Simulation summary

Formula & Symmetry & Method & Vacuum level offset ΔE_vac between the two sides of an isolated layer [eV] \\
\hline
ZnS2 (zinc sulfide) & P63/mmc & r²SCAN+rVV10 & 0.00 \\